Simulation summary

## gaseous GaMePh⁻, anion of: methyl(phenyl)gallium
ωB97M-V//ωB97X-D3(BJ) results
spin multiplicity of the ground state: 1

## clean copper (111) surface, reaction Hf(OtBu)4 → C16H35HfO4* + H* (by C-H scission; Hf(OtBu)4 = tetrakis(tert-butoxo)hafnium) at a full inhibitor layer of 3-hexyne (bound by hexyne → C6H9* + ½ H2; 2.7 per nm²), less one molecule per cell,, lateral cell area 1.48 nm², under 10 Pa of gas
transition-state theory on rev-vdW-DF2//r²SCAN+rVV10 results
remark: not checked against measurements; assumes that the H is carried off; the inhibitors move aside, over an unknown barrier; with estimated vibrations
log10 of the net rate per site in s⁻¹ at 150 °C, ignoring competing reactions: -16.0
log10 of the net rate per site in s⁻¹ at 250 °C, ignoring competing reactions: -14.0
log10 of the net rate per site in s⁻¹ at 350 °C, ignoring competing reactions: -12.6

## gaseous TaCl4(NEt2), name: tetrachloro(diethylamido)tantalum
ωB97M-V//ωB97X-D3(BJ) results
ΔE_relax (anion, neutral geometry → anion geometry): -0.32 eV

## polar orthorhombic HfO2 (space group 29) with a cation-site Si fraction of 6.25%, (111) film with εxx = εyy = 0% in the film plane, one Hf30Si2O64 SQS supercell, all polar units switched together via the tetragonal phase
HSE06 on r²SCAN+rVV10 geometries results
remark: not checked against measurements; the tetragonal structure is distorted
ferroelectric switching energy barrier: 22.8 meV per formula unit

## alpha-quartz SiO2 [P3221], nearest-neighbor C_Si–Na_i pair, charge +1, atom: C with 4 O at 1.36 to 1.43 Å, part of the defect
HSE06 ΔSCF on r²SCAN geometries results
remark: such values missed their lab check
C 1s core-level binding energy shift relative to substitutional C on the Si site in charge state 0: 1.04 eV

## bare Ru(0001), reaction Ru(tmm)(CO)3 → Ru(tmm)(CO)2* + CO* (Ru(tmm)(CO)3 = tricarbonyl(trimethylenemethane)ruthenium) at a full inhibitor layer of 3-hexyne (bound by hexyne → C6H9* + ½ H2; 3.2 per nm²), 1.57 nm² cell, gas at 10 Pa
transition-state theory on rev-vdW-DF2//r²SCAN+rVV10 results
remark: not checked against measurements; with estimated vibrations
log10 of the net rate per site in s⁻¹ at 150 °C, ignoring competing reactions: -21.3
log10 of the net rate per site in s⁻¹ at 250 °C, ignoring competing reactions: -17.5
log10 of the net rate per site in s⁻¹ at 350 °C, ignoring competing reactions: -14.9

## clean platinum (111) surface, dichlorobis(cyclopentadienyl)hafnium adsorbed, lateral cell area 1.07 nm², under 10 Pa of gas
transition-state theory on r²SCAN+rVV10 results
remark: a lower, reacted state exists; its electronic state is in doubt
common logarithm of the fraction of sites occupied by the intact molecule at equilibrium at 250 °C, disregarding reactions: 0.0

## asymmetric Σ3 [1-10] tilt boundary in NaCl-type ZrN with (11-1) of one grain facing (-1-15) of the other
r2SCAN results
remark: a lower structure may exist
radius of the largest interstitial hole, to the nearest nucleus: 2.16 Å

## the gas-phase dissociation ClNO2 → NO2 + Cl
r²SCAN-D4//ωB97X-D3(BJ) results
remark: not checked against measurements
BDE(0 K): 1.58 eV

## perovskite modification of SrTiO3, (110) film clamped to the lattice of SrMoO3, space group Cc, pseudocubic axes a ≤ b, single domain at 0 K and fixed strain
LDA results
remark: the same calculation in r2SCAN+rVV10 missed its lab check; the cell is polar, so this may be a frozen ferroelectric's response; omits the quantum motion that keeps real SrTiO3 non-polar
avg. static dielectric constant κ: 298
total (electronic + ionic) out-of-plane dielectric constant: 261
static relative permittivity along the a axis: 388
static dielectric constant along b: 367
static dielectric constant along c: 138

## reaction Al(Me-amd)(CH3)2* → Al(Me-amd)(CH3)* + CH3* on Al-terminated θ-CuAl2(001), Me-amd: N,N'-dimethylacetamidinate
rev-vdW-DF2 results
remark: this method puts whole depositions too far uphill
ΔE_rxn (species adsorbed separately): -0.12 eV

## gaseous GaH(NEtMe), name: (ethylmethylamido)hydridogallium
CCSD(T)//ωB97X-D3(BJ) results
remark: not checked against measurements
first vertical ionization energy: 7.52 eV
adiabatic ionization potential: 6.30 eV
vertical electron affinity: 0.78 eV
EA_adiab: 1.36 eV
vertical photodetachment energy of the anion: 1.72 eV

## interstitial H2 molecule in amorphous In-Ga-Zn oxide (In:Ga:Zn = 2:1:3), mean over sites beside voids
r²SCAN + transition-state theory results
remark: a learned potential made the glass; not checked against measurements
log10 rate constant (s⁻¹) for the lowest-barrier conversion of H2 into one metal-bound H and a hydroxyl, q = 0, T = 100 °C: 6.3
log10 rate constant (s⁻¹) for the lowest-barrier conversion of H2 into one metal-bound H and a hydroxyl, q = 0, T = 250 °C: 8.0
log10 rate constant (s⁻¹) for the lowest-barrier conversion of H2 into one metal-bound H and a hydroxyl, q = 0, T = 400 °C: 8.9

## HfZrO4 [Cmmm], Ti on Hf's site
HSE06 results
remark: this method missed its lab check on levels
emission linewidth at 300 K for hole capture by the -1 charge state: 0.74 eV

## GaAs [F-43m], interstitial hydrogen at the 90° Shockley partial with an gallium core, Burgers vector 1/6⟨112⟩, line along ⟨110⟩, glide plane (111), core structure: glide set, with the double-period reconstruction, one defect per 16.0 Å of line
r2SCAN results
H nearest-neighbour distance at the dislocation core (q = +1): 1.65 Å
Löwdin charge on H at the dislocation core in charge state +1: -0.12 e
distance of the lowest-energy site from the dislocation core centre, charge state +1: 1.8 Å
Voronoi excess volume, before segregation, of its most favourable core site at charge +1: -0.4 %

## a-In–Ga–Zn–O with cation ratio In:Ga:Zn = 1:2:1, O atom (of a hydroxyl; neighbours Zn at 1.94 Å (which has 4 O), Ga at 1.96 Å (5 O), Zn at 2.23 Å (5 O); H at 0.978 Å; 0.98 Å from the defect) at interstitial H (charge +1; as a hydroxyl; nearest metals Ga at 2.3 Å, Zn at 2.4 Å, Ga at 2.5 Å, Zn at 2.7 Å and Ga at 2.9 Å), broadening width 1 eV, energies corrected to reproduce the experimental peak in ZnO
LAK with a full core hole on r²SCAN geometries results
remark: not checked against measurements; a learned potential made the glass
O K-edge absorption intensity at the top of peak 1 of 3 (as a cross section): 1.44 Mb
O K-edge absorption cross section at the 2nd of 3 peaks: 1.35 Mb
O K-edge NEXAFS cross section at the 3rd of 3 maxima: 0.50 Mb

## the gas-phase abstraction AlH(CH3)2 + OH → AlH(CH2)(CH3) + H2O
transition-state theory with Eckart tunneling on ωB97M-V//ωB97X-D3(BJ) results
remark: in ωB97M-V at 300 °C it's limited by collisions, so only an upper bound; overstated, as the saddle lies below the reactants; the pair may be trapped as a complex
log₁₀ reaction probability per collision (100 °C, high-pressure limit): 0.0
log₁₀ reaction probability per collision (200 °C, high-pressure limit): 0.0
log₁₀ reaction probability per collision (300 °C, high-pressure limit): 0.0
log₁₀ reaction probability per collision (400 °C, high-pressure limit): 0.0

## the gas-phase silylation Ru(acac)2(CO)2 + SiH4 → Ru(SiH3)(acac)(CO)2 + Hacac, Hacac: acetylacetone (enol), acac: acetylacetonate
transition-state theory with Eckart tunneling on ωB97M-V//ωB97X-D3(BJ) results
remark: not checked against measurements; part of the path wasn't followed, so the barrier may be higher
log₁₀ reaction probability per collision (100 °C, high-pressure limit): -17.9
log₁₀ reaction probability per collision (200 °C, high-pressure limit): -15.0
log₁₀ reaction probability per collision (300 °C, high-pressure limit): -13.1
log₁₀ reaction probability per collision (400 °C, high-pressure limit): -11.7

## rs-GaN with 16.7 cation% Mg and 16.7 cation% Zr, fully relaxed, single Ga32Mg8Zr8N48 SQS
HSE06 on r²SCAN+rVV10 geometries results
remark: this method missed its lab check
theoretical bandgap energy (counting any defect levels): 3.11 eV

## aqueous Si(CH3)3-OSiH3, before any attack on the bond shown by the dash
ωB97M-V/SMD//B3LYP-D4 results
Si-O Wiberg bond order (bond to the leaving group): 0.70
IAO atomic charge at the Si centre: 1.59 e
leaving-oxygen IAO charge: -1.01 e
HOMO energy: -10.222 eV
lowest unoccupied MO energy (orbital may be spatially diffuse): 1.002 eV

## O vacancy near the amorphous SiO2/amorphous InGaZnO4 interface (model 2), 4.4 Å from interface 1 in a-SiO2, coordinated by 2 Si
HSE06 results
remark: one site in one model; a nearby site is lower; a lower state of another sort isn't counted; not converged with the cell's size; this method missed its lab check; includes rebonding
mass-weighted atomic displacement on charge capture or emission, ΔQ (+2/0): 12.9 amu^½ Å

## cristobalite-like GeSe2 [I-42d], point defect Fe_Ge
r²SCAN+rVV10 with HSE06 band edges results
remark: this method missed its lab check on levels
zero-phonon energy for electron capture at a centre of charge 0: 1.64 eV
lattice relaxation energy for electron capture by the 0 charge state: 0.18 eV
⟨ħω⟩ (e⁻ capture, initial q = 0): 26 meV
lower-bound estimate of the Huang–Rhys parameter S for electron trapping in charge state 0: 6.9
classical barrier for nonradiative electron capture in the 0 charge state: 3.05 eV
emission linewidth at 300 K for electron capture by the 0 charge state: 0.23 eV

## titanium atom replacing zirconium in a free-standing 1T-ZrS2 monolayer
r²SCAN+rVV10 results
stable defect charge q (EF = midgap): 0.00 e

## reaction Ti(N(CH3)2)3(Cp)* → Ti(CH3NCH2)(N(CH3)2)2(Cp)* + H* on Al-terminated γ-TiAl(110)
rev-vdW-DF2 results
C-H bond length in the transition state (breaking bond): 1.51 Å
abs(ν_imag) at the TS, rigid slab: 1091 cm-1
net QTAIM charge on the adsorbate in the transition state: -1.10 e
ZPVE correction to the forward barrier height: -0.20 eV

## gaseous MoO(SiH3O)(SiH3)Cl2
ωB97X-D3(BJ) results
dipole moment: 1.81 D

## uptake of one H2O molecule by [Ti(C2H3O2)(OH)3(H2O)](aq) yielding [TiO(C2H3O2)(OH)2(H2O)2]⁻(aq) plus H⁺(aq), ligand, in any protonation state: acetate
DLPNO-CCSD(T)/CBS//B3LYP-D4 plus ωB97M-V/SMD solvation with no outer waters and a literature proton hydration energy results
remark: the same calculation in ωB97M-V/SMD missed its lab check; the method's mean absolute error on like measurements is 4.4 log units
dissociation constant (pKa, 25 °C): 5.0

## initially clean diamond(100)-(2×1) with symmetric dimers after adsorption of 2.0 F atoms per nm², 1.01 nm^2 surface supercell
r²SCAN+rVV10 results
remark: r2SCAN+rVV10's magnetism here may be an artefact; this method missed its lab check on level shifts
HOMO level of the slab relative to vacuum: -6.25 eV
absolute conduction band edge energy of the slab (vacuum scale): -4.30 eV

## gaseous Ge(CH2Ph)Cl3⁺, doublet, cation of: (benzyl)trichlorogermane
ωB97X-D3(BJ) results
θ_max(Cl–Ge–Cl): 112 °

## As dangling-bond centre with one As, one Ga and one In neighbour near the interface of Al2O3 and As-terminated In0.5Ga0.5As(001), 1.4 Å into the In0.5Ga0.5As from interface 2, the lower As-terminated (001) face of In0.5Ga0.5As against Al2O3, total charge 0, reaction: among the atoms of As• + H2O, a step that breaks O-H and forms As-H
HSE06 results
remark: one path at one site in one model; the reactants have a lower arrangement; not checked against measurements
initial-state energy relative to the isolated neutral dangling bond and gas-phase H2O: -0.72 eV

## Ru-decorated Σ5 (310)[001] symmetric tilt grain boundary in bcc Mo, substitutional (Mo replaced), solute loading 1.27 atoms per nm²
r²SCAN + Landauer transport results
remark: this method missed its lab check on pure metals' clean boundaries; may not be converged
solute contribution to the specific grain boundary resistance: 0.031 fΩ m²
areal resistance: 0.700 fΩ m²
R̄: 46.2 %
ballistic Landauer conductance per unit area: 0.6601 ×10¹⁵ S/m²

## amorphous InGaZnO4 with a low mass density of 4.75 g cm⁻³, O atom (neighbours Zn at 1.85 Å (which has 3 O), Zn at 1.93 Å (4 O), In at 2.04 Å (4 O); 2.91 Å from the defect) at an O vacancy (charge 0; the missing O was bonded to 1 In and 1 Ga; nearest metals In at 1.6 Å, Ga at 1.6 Å, In at 3.2 Å, Zn at 3.6 Å and Ga at 3.8 Å)
HSE06 on r²SCAN geometries results
remark: such values missed their lab check; a learned potential made the glass
oxygen-17 quadrupolar coupling C_Q: 5.44 MHz
EFG asymmetry parameter η: 0.35

## interstitial H near the interface of Si3N4 on Si(001), 1.0 Å into the Si from interface 1, bonded to 1 N at charge +1, bonded to 1 Si at charge -1
HSE06 results
remark: one site in one model
total spin magnetic moment (q = +1): 0.00 μB
nearest-neighbor distance of the H atom, to N, charge state +1: 1.026 Å
intrinsic atomic orbital (IAO) partial charge of H in charge state +1: 0.29 e